formula	symmetry	system	theory	remark	E_f [eV]
Fe3N	P6322	neutral O interstitial, 24-atom cell, Fe-rich	TPSS	doubtful: it includes the strain energy of another functional's geometry	0.09
rock-salt LiCl	Fm-3m	neutral Li interstitial, 54-atom cell, Li-rich	DFT-PBEsol	doubtful: it includes the strain energy of another functional's geometry	2.83
tetragonal tungsten disilicide	I4/mmm	neutral carbon interstitial defect, 27-atom cell, W-rich	DFT-r2SCAN	-	4.88
LiCo2O4	P2/m	neutral lithium monovacancy, 28-atom cell, from the pure elements	DFT-PBE	-	3.37
Ti2CN	Pmm2	neutral nitrogen self-interstitial, 32-atom cell, from the pure elements	MACE-MPA-0 (machine-learned potential)	-	0.24
Mg2SiO4	Pbam	neutral Mg interstitial, 28-atom cell, from the pure elements	DFT-PBEsol	-	7.13
BiSbSeTe2	-	neutral tellurium antisite on the selenium site in a sheet, 35-atom cell, from the pure elements	PET-MAD-S 1.6 (machine-learned potential)	-	0.41
GeBiSbTe4	-	neutral Bi-on-Te antisite (next to 3 Bi) in a sheet, 28-atom cell, from the pure elements	DFT-PBE	doubtful: it includes the strain energy of another functional's geometry	0.77
Mg2Zn4S3Te3	P3m1	neutral Te vacancy (site 3 of 3), 36-atom cell, from the pure elements	DFT (LDA)	doubtful: it includes the strain energy of another functional's geometry	3.51
hexagonal close-packed rhenium	-	neutral hydrogen interstitial defect, 48-atom cell, from the pure elements	r2SCAN+rVV10	doubtful: it includes the strain energy of another functional's geometry	-0.03
titanium(IV) sulfide	I41/amd	neutral titanium monovacancy, 24-atom cell, S-rich	DFT-PBEsol	-	3.28
Ti5Nb2N7	C2/m	neutral nitrogen monovacancy (site 1 of 4), 42-atom cell, from the pure elements	PET-OMat-S (machine-learned potential)	-	2.10
Ga3As2Sb	P3m1	neutral gallium monovacancy (site 2 of 6), 36-atom cell, from the pure elements	DFT-PBE	-	2.87
HfZrTi2O8	Pmm2	neutral hafnium antisite on the titanium site (site 2 of 2), 24-atom cell, from the pure elements	AM05	doubtful: it includes the strain energy of another functional's geometry	-1.64
Sn3SSe2	P-3m1	neutral tin antisite on the sulfur site, 24-atom cell, from the pure elements	DFT (LDA)	doubtful	1.96
mercuric telluride	F-43m	neutral tellurium monovacancy, 32-atom cell, Te-rich	WC	doubtful: it includes the strain energy of another functional's geometry	3.78
CaNiZnP2	I-4m2	neutral hydrogen interstitial defect, 25-atom cell, from the pure elements	DFT-PBE	doubtful: it includes the strain energy of another functional's geometry	0.92
ordered Sn0.5Ge0.5C	-	neutral carbon monovacancy (next to 2 Ge and 1 Sn) in a sheet, 32-atom cell, from the pure elements	DFT-PBE	doubtful: it includes the strain energy of another functional's geometry	0.16
CsRbSnI6	F-43m	neutral Rb-on-Cs antisite, 36-atom cell, from the pure elements	MACE-MPA-0+D3(BJ) (machine-learned potential)	-	0.26
GeSi2	Cm	neutral silicon monovacancy (site 8 of 8), 36-atom cell, Ge-rich	DFT-r2SCAN	doubtful: it includes the strain energy of another functional's geometry	3.23
Ga5AlAs6	P3m1	neutral Al-on-As antisite (site 2 of 6), 36-atom cell, from the pure elements	DFT-r2SCAN	-	2.78
Hg3Zn2SeTe4	Cm	neutral Zn vacancy (next to 3 Se and 1 Te), 30-atom cell, from the pure elements	PBE+D3(BJ)	doubtful: it includes the strain energy of another functional's geometry	1.60
HfSiC2	R3m	neutral Si-on-C antisite (next to 3 Hf and 1 Si), 28-atom cell, from the pure elements	WC	doubtful: it includes the strain energy of another functional's geometry	2.07
TaTiCN	P4/mmm	neutral carbon antisite on the nitrogen site, 32-atom cell, from the pure elements	PET-OMat-S (machine-learned potential)	-	0.83